Calculated properties

Calculations on the (110) surface of Mg3VRh4 [P4/mmm] (4.3 Å film) with HSE06 (remark: doubtful: it includes the strain energy of another functional's geometry) yield a surface energy of 1.7 J/m2.

With HSE06, we obtain for a (1 1 0)-oriented Zr2CoGa surface [P2_1/m, No. 11] (9.1 Å thick layer) (remark: doubtful: it includes the strain energy of another functional's geometry) a surface energy of 2.1 J/m2.

Calculations on the (11-20) surface of InAlAsSb [P3m1] (10.8 Å film) with LDA (remark: doubtful: it includes the strain energy of another functional's geometry) yield a surface energy of 0.5 J/m2.

With r2SCAN, we obtain for a (1 0 0)-oriented ZrSnO4 surface [I-4m2, No. 119] (7.9 Å thick layer) a surface energy of 1.1 J/m2.